Simulation summary

Experimentally, Ga0.6In0.4Sb (alloy, F-43m) has a band gap of 0.4 eV (polycrystal, 300 K, electrical and optical).
Task: estimate the OFR2 result for In₂Ga₃Sb₅ in R3m.
Answer: theoretical E_gap 0.00 eV

Q: What does HSE06 give for BaSrHgSb2 in Cmc21?
A: The ΔH_f is -0.98 eV per atom.

Q: What does HSE12s give for face-centered cubic Au?
A: The density of states within about 0.2 eV of the Fermi energy is 0.230 states/eV per atom and the Fermi velocity averaged over the Fermi surface is 16.72 10⁵ m/s.

Task: estimate the r2SCAN+D3(BJ) result for YVS₄ in P1̄ (under 3 GPa).
Answer: V/N 22.0 Å3/atom

Q: What does PBEsol give for Ca₂SnO₄ in Pbam (under 9 GPa)?
A: The low-frequency dielectric constant is 10.9.

Task: estimate the B3LYP result for SrSnTeO₆ in P312.
Answer: theoretical lowest direct band-gap energy E_dir 4.954 eV

Q: What does HISS give for NaLi3B2F10 in C2/m (+1% biaxial strain in the (001) plane)?
A: The V/N is 11.1 Å3/atom.

Task: estimate the HSE06 result for Hg4SiGe3 in R3m (on the lattice of Sn4SiGe3).
Answer: theoretical E_gap 0.00 eV